Simulation summary

Crystal & Symmetry & Functional & Result \\
\hline
Co$_{4}$Sc$_{3}$Si$_{4}$ & Immm & r2SCAN & magnetic moment 0.00 μ_B/atom \\
Cs2KInBi2 & Ibam & r2SCAN+rVV10 & electron effective mass along c 0.11 m_0; electron effective mass m$_{e}$* along the a direction 0.12 m_0; electron effective mass m$_{e}$* along the b direction 0.16 m_0 \\
Cr$_{2}$Cs$_{3}$Se$_{4}$ & C2/c & r2SCAN+rVV10 & V$_{zz}$(Cr) -1.01 ×10²¹ V/m²; (V$_{xx}$ − V$_{yy}$)/V$_{zz}$ at the Cr site 0.80; Cr NQCC (absolute value) 3.68 MHz; highest zero-field quadrupole resonance frequency of the Cr nuclei 2.03 MHz \\
Ga$_{4}$Cu$_{5}$Sr$_{2}$ & Fmmm & r2SCAN & ħω_p (intraband, unscreened) 4.17 eV; smallest eigenvalue of the unscreened plasma frequency tensor 3.40 eV; lowest plasmon frequency 12.39 eV; LSPR quality factor −ε′/ε″ (λ = 633 nm) 0.37; total solar absorptance of an opaque surface 38 %; fraction of daylight transmitted by a 10-nm-thick film 28 % \\
Ir$_{2}$RuMg$_{8}$ & Immm & r2SCAN & Ru 4d partial density of states at the Fermi level per eV per Ru atom 0.68; Ir 5d partial density of states at the Fermi level per eV per Ir atom 0.35 \\
Cs2SnW3O12 & C2 & r2SCAN shifted to the HSE06 gap & static refractive index n(0) 2.03; ion-clamped dielectric constant 4.10; refractive index at 589 nm 2.08; long-wavelength birefringence 0.071; birefringence Δn at 589 nm 0.078; Abbe coefficient 25 \\
Be$_{2}$SrH$_{6}$ & C2/m & r2SCAN & mean net atomic charge of Sr from Bader analysis 1.61 e; mean net atomic charge of Be from Bader analysis 1.64 e; mean net atomic charge of H from Bader analysis -0.81 e \\
AlCo$_{4}$Ti$_{3}$ & P4/mmm & r2SCAN & mean atomic volume 12.9 A^3/atom \\
IrNiS$_{4}$ & P2$_{1}$/c & r2SCAN & C44 83.7 GPa; C55 71.2 GPa; C66 77.2 GPa; C15 2.1 GPa; C25 -3.4 GPa; C35 -22.0 GPa \\
ULi$_{3}$O$_{4}$ & I4/mmm & r2SCAN+U & DOS effective mass m$_{d}$* of the conduction band 6.5 m_0; effective density of states at the conduction band edge at room temperature 4.2e+20 cm^-3; gap to the next-higher conduction band in the same spin channel 0.00 eV; density of states effective mass of holes 43 m_0; effective DOS N$_{v}$ (T = 300 K) 7.2e+21 cm^-3; separation of the two highest valence bands in the VBM spin channel 0.91 eV \\
BaCuSbTe3 & P21/m & r2SCAN+rVV10 & C44 19.1 GPa; C55 16.5 GPa; C66 34.6 GPa; C15 -0.9 GPa; C25 -1.9 GPa; C35 1.4 GPa \\
C$_{10}$H$_{16}$N$_{10}$OS$_{2}$ & P$\bar{1}$ & r2SCAN+rVV10 & ΔE(VB1–VB2) 0.05 eV \\